First-principles data

compound, space group, functional, "band centre from the valence band top (filled shells, As 4s) [eV]", "electrons per atom (filled shells, As 4p)", "electrons per atom (filled shells, S 3p)", "band centre from the valence band top (filled shells, S 3p) [eV]"
CuSnAsS4, Imma, r²SCAN, -9.97, 2.5, 4.6, -3.48